Calculated properties

The reaction SnH4(g) → SnH3* + H* (dissociative adsorption; SnH3 goes to the Ge atom and H to the Sn atom) at neighbouring atoms of two dimers in one row (bare Ge and bare Sn) on clean Ge(001)-(2×1) (2.56 nm² surface cell) was studied in r2SCAN+rVV10, where its d(Sn–Ge) at the TS (bond formed) equals 3.86 Å, its d(H–Sn) at the TS (bond formed) equals 1.83 Å, its R(Sn-H) in the transition-state geometry, bond broken equals 2.08 Å and its lower limit of the transition-state imaginary frequency equals 120 cm^-1.